DFT results

- TaNbOs in I4mm: DFT (r2SCAN) incompressibility 260 GPa
- SnSc3B4 in P-6m2: DFT (PBE) incompressibility 134 GPa
- Ba3(BO3)As in P63/mmc: r2SCAN+rVV10 incompressibility 51 GPa
- PbO in P213: r2SCAN+rVV10 incompressibility 38 GPa [measured: PbO (massicot, Pbcm): bulk modulus 23 GPa (compression)]